{"compound": "Ti4Ni4GeSi3", "space_group": "Pm, monoclinic", "system": "point defect Sc_Ti (next to 1 Ge, 6 Ni and 4 Si), 12.5% Sc-doped", "method": "GGA-PBEsol", "cell parameter a [Å]": 6.154, "b-axis length [Å]": 3.666, "cell parameter along the c axis [Å]": 7.011, "average distance from the dopant site to its 11 nearest neighbors [Å]": 2.743, "volume change per atom [%]": 1.510}
{"compound": "Ba3In2Ge4", "space_group": "C2/m, monoclinic", "method": "r²SCAN", "cell parameter a [Å]": 13.40, "b-axis length [Å]": 4.450, "cell parameter along the c axis [Å]": 9.472, "density [g/cm³]": 5.869, "average distance from each atom to its closest neighbor [Å]": 2.908, "angle β between the conventional lattice vectors a and c [°]": 111.0}
{"compound": "Ta2Mo2CN", "space_group": "P-3m1, trigonal", "method": "r²SCAN", "cell parameter a [Å]": 3.098, "cell parameter along the c axis [Å]": 9.430, "density [g/cm³]": 12.28, "average distance from each atom to its closest neighbor [Å]": 2.142, "shortest interatomic distance [Å]": 2.108}
{"compound": "Ta4Nb3C7", "space_group": "R-3m", "system": "Ti substituting for Ta (site 1 of 2), 8.33% Ti", "method": "r²SCAN", "cell parameter a [Å]": 3.158, "cell parameter along the c axis [Å]": 54.13, "average distance from the dopant site to its 6 nearest neighbors [Å]": 2.205, "volume change per atom [%]": -0.386}
{"compound": "B2 TiRu", "space_group": "Pm-3m", "system": "Cu substituting for Ti, 25% Cu", "method": "r²SCAN", "cell parameter a [Å]": 3.028, "average distance from the dopant site to its 8 nearest neighbors [Å]": 2.623, "volume change per atom [%]": -3.670}
{"compound": "Zn8SSe7", "space_group": "P1, triclinic", "system": "point defect Fe_Zn (site 3 of 6), 1-in-24 replacement", "method": "r²SCAN", "cell parameter a [Å]": 6.884, "b-axis length [Å]": 7.650, "cell parameter along the c axis [Å]": 7.643, "average distance from the dopant site to its 4 nearest neighbors [Å]": 2.451, "volume change per atom [%]": 0.080}
{"compound": "D03 Fe3Al", "system": "point defect Ta_Fe (next to 8 Fe), 1-in-24 replacement", "method": "r²SCAN", "cell parameter a [Å]": 5.810, "average distance from the dopant site to its 8 nearest neighbors [Å]": 2.566, "volume change per atom [%]": 1.253}
{"compound": "Mn5FeGe3", "space_group": "P6_3/mcm, hexagonal", "system": "point defect Mo_Mn (11-fold site), 1-in-20 replacement", "method": "GGA-PBEsol", "cell parameter a [Å]": 7.173, "cell parameter along the c axis [Å]": 4.970, "average distance from the dopant site to its 11 nearest neighbors [Å]": 2.646, "volume change per atom [%]": 1.385}
{"compound": "Sn3GeS4Se4", "space_group": "P2/m", "system": "Cl substituting for S (next to 3 Sn), 1 in 8", "method": "r2SCAN+D3(BJ)", "cell parameter a [Å]": 6.156, "b-axis length [Å]": 3.711, "cell parameter along the c axis [Å]": 12.78, "average distance from the dopant site to its 3 nearest neighbors [Å]": 2.780, "volume change per atom [%]": 1.439}
{"compound": "Ba6SSe5", "space_group": "C2/m, monoclinic", "system": "point defect I_Se (site 2 of 3), 1-in-15 replacement", "method": "r²SCAN", "cell parameter a [Å]": 8.111, "b-axis length [Å]": 14.05, "cell parameter along the c axis [Å]": 8.117, "average distance from the dopant site to its 6 nearest neighbors [Å]": 3.496, "volume change per atom [%]": 0.596}
{"compound": "TaNi4Cu", "space_group": "F-43m", "system": "Pd substituting for Ni, 1 in 16", "method": "r²SCAN", "cell parameter a [Å]": 6.598, "average distance from the dopant site to its 6 nearest neighbors [Å]": 2.407, "volume change per atom [%]": 2.062}
{"compound": "CdZn3Se2Te2", "space_group": "Amm2", "method": "r²SCAN", "cell parameter a [Å]": 4.231, "b-axis length [Å]": 8.543, "cell parameter along the c axis [Å]": 12.00}
{"compound": "YScCu", "space_group": "P4/nmm", "method": "r²SCAN", "cell parameter a [Å]": 4.494, "cell parameter along the c axis [Å]": 6.736}
{"compound": "Sc2Mn2O7", "space_group": "Fd-3m", "system": "Cr substituting for Mn, 1 in 8", "method": "HSE", "cell parameter a [Å]": 9.558, "average distance from the dopant site to its 6 nearest neighbors [Å]": 1.878, "volume change per atom [%]": 0.194}
{"compound": "Zn2SnSiN4", "space_group": "Pmn21", "system": "Ga substituting for Si, 1 in 4", "method": "r²SCAN", "cell parameter a [Å]": 6.366, "b-axis length [Å]": 5.661, "cell parameter along the c axis [Å]": 5.293, "average distance from the dopant site to its 4 nearest neighbors [Å]": 1.924, "volume change per atom [%]": 1.668}
{"compound": "MoPt2Si3", "space_group": "Pmc21", "system": "Mn substituting for Pt (5-fold site), 12.5% Mn", "method": "r²SCAN", "cell parameter a [Å]": 3.468, "b-axis length [Å]": 9.196, "cell parameter along the c axis [Å]": 5.508, "average distance from the dopant site to its 5 nearest neighbors [Å]": 2.462, "volume change per atom [%]": -0.525}
{"compound": "Rb2PdH6", "space_group": "Fm-3m, cubic", "method": "r²SCAN", "cell parameter a [Å]": 8.526}
{"compound": "Cu2GeS3", "space_group": "Imm2, orthorhombic", "system": "point defect Mo_Cu, 1-in-10 replacement", "method": "r²SCAN", "cell parameter a [Å]": 3.850, "b-axis length [Å]": 11.16, "cell parameter along the c axis [Å]": 5.230, "average distance from the dopant site to its 4 nearest neighbors [Å]": 2.288, "volume change per atom [%]": 2.296}
{"compound": "ThC", "system": "slab model of the (001) surface, slab thickness of about 8 Å", "method": "GGA-PBEsol", "cell parameter a [Å]": 3.743, "average distance from each atom to its closest neighbor [Å]": 2.522, "vertical distance between the top and bottom atoms [Å]": 5.161}
{"compound": "AcZnPO", "space_group": "P4/nmm, tetragonal", "system": "point defect Si_P, 1-in-8 replacement", "method": "r²SCAN", "cell parameter a [Å]": 4.111, "cell parameter along the c axis [Å]": 9.263, "average distance from the dopant site to its 4 nearest neighbors [Å]": 2.501, "volume change per atom [%]": 0.614}
{"compound": "Cd2Zn5Te7", "space_group": "R3m, rhombohedral", "system": "point defect Sb_Cd (site 1 of 2), 1-in-6 replacement", "method": "r²SCAN", "cell parameter a [Å]": 4.390, "cell parameter along the c axis [Å]": 76.90, "average distance from the dopant site to its 4 nearest neighbors [Å]": 3.055, "volume change per atom [%]": 0.524}
{"compound": "Hf4FePt", "space_group": "P4/mcc, tetragonal", "method": "r²SCAN", "cell parameter a [Å]": 6.372, "cell parameter along the c axis [Å]": 5.611}
{"compound": "hexagonal Ga2S3", "system": "point defect Se_S (site 1 of 3), 1-in-18 replacement", "method": "r²SCAN", "cell parameter a [Å]": 6.487, "cell parameter along the c axis [Å]": 18.22, "average distance from the dopant site to its 3 nearest neighbors [Å]": 2.427, "volume change per atom [%]": 0.744}
{"compound": "Cu2SnTe3", "space_group": "Cm, monoclinic", "system": "point defect Au_Cu, 1-in-10 replacement", "method": "r²SCAN", "cell parameter a [Å]": 7.515, "b-axis length [Å]": 13.03, "cell parameter along the c axis [Å]": 4.387, "average distance from the dopant site to its 4 nearest neighbors [Å]": 2.728, "volume change per atom [%]": 1.265}
{"compound": "Pd4Ni", "system": "slab model of the (001) surface, thickness ≈ 9 Å, indexed as {100} in the underlying cubic cell", "method": "GGA-PBEsol", "cell parameter a [Å]": 2.716, "average distance from each atom to its closest neighbor [Å]": 2.623, "vertical distance between the top and bottom atoms [Å]": 7.307}
{"compound": "anatase TiO2", "space_group": "I4_1/amd, tetragonal", "experiment": "a = 3.786 Å (anatase, 298 K)", "method": "HSE", "cell parameter a [Å]": 3.760, "cell parameter along the c axis [Å]": 9.588}
{"compound": "orthorhombic CaTiO3", "space_group": "Pnma", "system": "Ba substituting for Ca, 1 in 8", "method": "r²SCAN", "cell parameter a [Å]": 5.487, "b-axis length [Å]": 7.678, "cell parameter along the c axis [Å]": 5.428, "average distance from the dopant site to its 8 nearest neighbors [Å]": 2.693, "volume change per atom [%]": 2.626}
{"compound": "La2Ir2Cu", "space_group": "C2/m", "method": "r²SCAN", "cell parameter a [Å]": 9.544, "b-axis length [Å]": 5.823, "cell parameter along the c axis [Å]": 4.308}
{"compound": "zinc-blende SiGe", "method": "r²SCAN", "cell parameter a [Å]": 5.543}
{"compound": "SrBi2HfO6", "space_group": "R3", "system": "As substituting for Bi (site 2 of 2), 1 in 6", "method": "HSE", "cell parameter a [Å]": 6.072, "cell parameter along the c axis [Å]": 16.09, "volume change per atom [%]": 8.046}
{"compound": "TlAsSe3", "space_group": "P2_1, monoclinic", "method": "GGA-PBEsol", "cell parameter a [Å]": 4.873, "b-axis length [Å]": 7.897, "cell parameter along the c axis [Å]": 7.345, "density [g/cm³]": 6.178, "average distance from each atom to its closest neighbor [Å]": 2.520, "angle β between the conventional lattice vectors a and c [°]": 100.9}
{"compound": "Sc3ZrPd12", "space_group": "P4/mmm", "method": "r²SCAN", "cell parameter a [Å]": 3.981, "cell parameter along the c axis [Å]": 15.91}